Simulation summary

| formula | case | method | remark | Maxwell-averaged electron ionisation rate coefficient ⟨σv⟩ at Te = 2 eV [m³/s] | Maxwell-averaged electron ionisation rate coefficient ⟨σv⟩ at Te = 3 eV [m³/s] | Maxwell-averaged electron ionisation rate coefficient ⟨σv⟩ at Te = 5 eV [m³/s] | Maxwell-averaged electron ionisation rate coefficient ⟨σv⟩ at Te = 10 eV [m³/s] |
|---|---|---|---|---|---|---|---|
| gaseous CrCpF | name: (cyclopentadienyl)fluorochromium | binary-encounter-Bethe (BEB) theory on Hartree-Fock orbitals with an ωB97M-V threshold | not checked against measurements | 5.6e-16 | 3.4e-15 | 1.9e-14 | 9.4e-14 |
| gaseous Rh(CO)(N2) | name: carbonyl(dinitrogen)rhodium | binary-encounter-Bethe (BEB) theory on G0W0 levels//ωB97X-D3(BJ) | not checked against measurements | 8.3e-16 | 4.7e-15 | 2.3e-14 | 9.8e-14 |
| gaseous Ge(vinyl) | name: vinylgermanium | binary-encounter-Bethe (BEB) theory on G0W0 levels//ωB97X-D3(BJ) | not checked against measurements | 1e-15 | 5.1e-15 | 2.3e-14 | 8.9e-14 |
| gaseous SrMe | name: methylstrontium | binary-encounter-Bethe (BEB) theory on G0W0 levels//ωB97X-D3(BJ) | not checked against measurements | 4.3e-15 | 1.5e-14 | 4.6e-14 | 1.3e-13 |
| gaseous InH2(NMe2) | name: (dimethylamido)dihydridoindium | binary-encounter-Bethe (BEB) theory on G0W0 levels//ωB97X-D3(BJ) | not checked against measurements | 5.5e-16 | 3.7e-15 | 2.1e-14 | 1e-13 |
| gaseous S(NHMe)(NEtMe) | name: (ethylmethylamido)(methylamido)sulfur | binary-encounter-Bethe (BEB) theory on Hartree-Fock orbitals with an ωB97M-V threshold | not checked against measurements | 6.2e-16 | 4.2e-15 | 2.5e-14 | 1.3e-13 |
| gaseous Ni(OH)(hfac) | name: (hexafluoroacetylacetonato)(hydroxo)nickel | binary-encounter-Bethe (BEB) theory on G0W0 levels//ωB97X-D3(BJ) | not checked against measurements | 1.9e-16 | 2e-15 | 1.6e-14 | 1.1e-13 |
| gaseous RuCl2(OH) | name: dichloro(hydroxo)ruthenium | binary-encounter-Bethe (BEB) theory on G0W0 levels//ωB97X-D3(BJ) | not checked against measurements; a ground state's spin is unsure | 3.2e-16 | 2.8e-15 | 1.9e-14 | 1e-13 |